According to hybrid DFT (HSE06), oxygen interstitial close to the amorphous HfO2/amorphous SiO2 interface (2.2 Å into the amorphous SiO2 from interface 2, bonded to 1 O + 1 Si at charge 0, bonded to 1 Hf + 1 Si at charge -2) (remark: one site in one model; includes a wider rearrangement of the stack; the defect moves or rebonds away from this site; not converged with the cell's size; this method missed its lab check) has an effective correlation energy U (charge -1) of -0.73 eV.
According to HSE06 (relaxed in HSE06), N on O's site in amorphous InGaZnO4 (cooled at 3 K/ps) (at an O site originally bonded to Ga at 1.84 Å, Ga at 1.86 Å, In at 2.20 Å) (remark: a learned potential made the glass; not checked against measurements, and a related check on crystals missed; one site in one model; includes a lasting rearrangement of the glass) has an effective correlation energy U of -0.03 eV.